Calculated properties

Compound & Space group & System & Theory & Remark & Result \\
\hline
SiO$_2$/Si$_3$N$_4$ stack & - & Si atom (bonded to 3 N at 1.76 to 1.84 Å; 1.4 Å from the defect's centre; 1.3 Å into the amorphous Si3N4 from the interface) at an O vacancy (charge 0; 0.4 Å into the amorphous Si3N4 from the interface) in a stack & PBEsol ΔSCF on HSE06 geometries & atoms' shifts narrowly missed their lab check; one small model of the interface; the frozen core made Si's shifts 12% too large in test molecules & Si 2p binding energy shift with respect to the same atom without the defect -0.42 eV; Si 2p core-level shift in the initial-state approximation, with respect to the same atom in the absence of the defect 0.07 eV; final-state term of ΔE$_B$(Si 2p) relative to the same atom in the defect-free model -0.49 eV \\
SiO$_2$/4H-SiC(11$\bar{2}$0) & - & Si atom (bonded to 2 O at 1.61 to 1.63 Å and 2 C at 1.89 to 1.92 Å; bonded to the added C; 0.8 Å into the amorphous SiO2 from the interface) at interstitial C (charge 0; 0.8 Å into the amorphous SiO2 from the interface) in a stack & HSE06 ΔSCF & atoms' shifts narrowly missed their lab check; one small model of the interface; atoms move off their sites; the frozen core made Si's shifts 12% too large in test molecules & Si 2p binding energy shift with respect to the same atom without the defect -0.48 eV \\
SiO$_2$ on Si$_{0.75}$Ge$_{0.25}$(001) pseudomorphic to Si & - & Si atom (bonded to 1 H at 1.47 Å and 3 O at 1.61 to 1.64 Å; 3.6 Å into the amorphous SiO2 from the interface) in a stack & PBEsol ΔSCF on HSE06 geometries & atoms' shifts narrowly missed their lab check; one small model of the interface; the alloy is an ordered stand-in; the frozen core made Si's shifts 12% too large in test molecules; includes this model's interface dipole & Si 2p binding energy shift relative to the average inside the Si$_{0.75}$Ge$_{0.25}$ layer 3.39 eV; initial-state (IS) term of the Si 2p core-level shift (CLS) with the mean line inside the Si$_{0.75}$Ge$_{0.25}$ set to zero 1.08 eV; final-state part of the Si 2p CLS (vs. Si$_{0.75}$Ge$_{0.25}$ interior mean) 2.31 eV \\
Si$_4$O$_5$N$_2$/Si(001) interface & - & Si atom (bonded to 1 H at 1.67 Å and 4 Si at 2.35 to 2.54 Å; bonded to the added H; 8.8 Å into the Si from the interface) at interstitial H (charge -1; 7.9 Å into the Si from the interface) in a stack & HSE06 ΔSCF & atoms' shifts narrowly missed their lab check; one small model of the interface; the frozen core made Si's shifts 12% too large in test molecules & Si 2p core-level shift relative to the mean binding energy inside defect-free Si -0.43 eV \\
diamond cubic Si & Fd-3m & interstitial Ir, charge -1, atom: Si with 4 Si at 2.30 to 2.45 Å and 1 Ir at 2.37 Å, 2.4 Å from the defect & PBEsol ΔSCF on r²SCAN geometries & such values missed their lab check; one k-point can split like atoms by about 0.3 eV; the frozen core may make Si's shifts 10 to 20% too large & ΔE$_B$(Si 2p) relative to the perfect crystal -0.42 eV \\
model structure 3 for the SiO$_2$-on-Si(001) system & - & Si atom (bonded to 1 H at 1.49 Å, 1 O at 1.62 Å and 2 Si at 2.30 to 2.32 Å; bonded to the added H; 2.6 Å into the Si from the interface) at a regular Si-Si bond with added 2 H (charge 0; 0.6 Å into the Si from the interface) in a stack & r²SCAN ΔSCF on HSE06 geometries & atoms' shifts narrowly missed their lab check; one small model of the interface; atoms move off their sites; a lower structure may be missing; the frozen core made Si's shifts 12% too large in test molecules & Si 2p binding energy shift with respect to the same atom without the defect 0.29 eV \\
ZrO2/SiO2 on Si(001) & - & Si atom (bonded to 4 Si at 2.35 to 2.37 Å; 7.2 Å into the Si from the Si/SiO2 interface at the channel's upper face) in a stack & PBEsol ΔSCF on HSE06 geometries & atoms' shifts narrowly missed their lab check; one small model of the interface; the frozen core made Si's shifts 12% too large in test molecules & E$_B$ − ⟨E$_B$⟩ for Si 2p (average taken inside the Si layer) 0.00 eV; initial-state shift ΔE$_B$ of the Si 2p level relative to its mean in the interior of the silicon 0.00 eV; ΔBE(Si 2p) from final-state screening (vs. silicon interior average) 0.00 eV \\
amorphous ZrO$_2$ film on amorphous SiO$_2$ & - & Si atom (bonded to 4 O at 1.58 to 1.64 Å; 5.3 Å into the amorphous SiO2 from the interface) in a stack & HSE06 ΔSCF & atoms' shifts narrowly missed their lab check; one small model of the interface; the frozen core made Si's shifts 12% too large in test molecules & Si 2p core-level shift with respect to the mean binding energy in the a-SiO$_2$ interior 0.00 eV \\